According to r2SCAN, NiNbP2 (nickel niobium phosphide) [P63/mmc] has a heat of formation of -0.82 eV atom⁻¹. According to PET-OMat-S (machine-learned potential), ZrTa2WC4 [C2/m] has a heat of formation of -0.52 eV atom⁻¹. According to LDA, CaYSe2 (calcium yttrium selenide) [P4/mmm] has a DOS within ~0.4 eV of E_F of 0.311 states/eV per atom. At the r2SCAN level, Ba2Pd4As2BiSb [Cmcm] shows a DOS within ~0.4 eV of E_F of 0.410 states/eV per atom and an enthalpy of mixing ΔH_mix from the I4/mmm end members BaPd2AsSb and BaPd2AsBi of 1.993 meV/atom.